Formula; Symmetry; Theory; Result
orthorhombic FeAlSi; Cmce, orthorhombic; r2SCAN; calculated band-gap energy 0.0 eV
monoclinic Bi2CrSbS6; P2_1/m, monoclinic; r2SCAN+rVV10; volume 23 Å³ per atom